Simulation summary

(001)-oriented polar orthorhombic Hf₀.₅Zr₀.₅O₂ (space group Pca2_1) between short-circuited (110)-oriented tungsten electrodes, 8 cation planes thick, ordered alloy, bcc W strained to fit the film, abrupt single-domain model, polarization counted from cubic fluorite, with 1 O removed for each outermost cation at its top interface; PBEsol on r2SCAN+rVV10 geometries (remark: not checked against measurements; such voltages were far off in lab checks, mostly with the wrong sign); V_built-in (top-electrode minus bottom-electrode electron barrier, zero electric displacement): -0.67 V
PbZr₀.₅Ti₀.₅O₃(001) thin-film capacitor (polar tetragonal P4mm phase) with Ir-terminated IrAl(001) electrodes at zero bias (short circuit), 16 cation planes thick, ending in (Zr,Ti)O2 below and PbO above, ordered alloy, CsCl-type IrAl strained to fit the film, abrupt single-domain model; TASK on r2SCAN+rVV10 geometries (remark: not checked against measurements; the electrode is strained by up to 5.7%; sensitive to the k-mesh; carriers spilled into the film in r2SCAN+rVV10, so barriers and fields reflect a pinned band edge, not the interface; such voltages were far off in lab checks, mostly with the wrong sign); V_built-in (top-electrode minus bottom-electrode electron barrier, zero electric displacement): 0.85 V